YSn₃As₄ (#139) by r²SCAN => formation energy -0.4 eV per atom
Ge₂As₂Te (#9) by r²SCAN+D4 => magnetic moment 0.0 μB/atom
α-titanium nitride iodide (#59) by r²SCAN+D4 => calculated minimum direct energy gap 0.08 eV
SiBr2 (Pnma) by optB86b-vdW => magnetic moment 0.0 μB/atom
LiPtCu₂ (#123) by PBEsol => magnetic moment 0.0 μB/atom
BeAs₂ (#98) by r²SCAN, on the structure from r²SCAN+rVV10, of the electrons alone, at long wavelengths => n (r²SCAN) 3.910, birefringence Δn (r2SCAN) 0.280
Li₂CaTeI₂ (#160) by HSE06 => calculated band gap 3.6 eV
Cs2(CN)(N3) (Pnma) by HSE06 => calculated band gap 5.6 eV